ZrCu4Si2 (P42/mnm) by isotropic Eliashberg theory in r²SCAN → isotropic Eliashberg Tc 0.0 K